Calculated properties

## ZnIn (P6₃/mmc)
GGA-PBEsol results
N(E) within ~0.2 eV of E_F: 0.309 states/eV per atom
avg. Fermi velocity v_F: 12.06 10⁵ m/s
unscreened plasma energy averaged over polarisation directions: 8.283 eV
in-plane Drude plasma frequency: 8.406 eV
c-axis unscreened plasma energy: 8.031 eV
bulk resistivity × MFP, directional mean: 9.684 10⁻¹⁶ Ω m²

## La₂LuSnN (P4/mmm)
vdW-DF results
N(E) within ~0.2 eV of E_F: 0.852 states/eV per atom

## Mg2La2Pd (I4/mmm), -1.5% biaxial strain in the (001) plane
HSEsol results
N(E) within ~0.2 eV of E_F: 0.711 states/eV per atom
mean in-plane stress (negative in compression): -0.920 GPa

## Sc₂Y (P6/mmm)
LDA results
N(E) within ~0.2 eV of E_F: 1.929 states/eV per atom
avg. Fermi velocity v_F: 2.269 10⁵ m/s

## CaPtPb₂O₆ (Cmmm), pressure: 5 GPa
r²SCAN+SOC results
remark: doubtful
N(E) within ~0.2 eV of E_F: 0.130 states/eV per atom

## Ni2B (I4/mcm), +2.4% uniaxial strain along [001], other dimensions held
OFR2 results
N(E) within ~0.2 eV of E_F: 0.597 states/eV per atom
strain energy: 5.468 meV/atom
uniaxial normal stress (compression negative): 8.675 GPa

## CoB (Pnma), +3% biaxial strain in the (010) plane
r²SCAN+rVV10 results
N(E) within ~0.2 eV of E_F: 0.315 states/eV per atom
strain energy: 21.03 meV/atom
mean in-plane stress (negative in compression): 14.07 GPa

## Hf₄C₂AsTe (P6̄m2)
optB88-vdW results
N(E) within ~0.2 eV of E_F: 0.313 states/eV per atom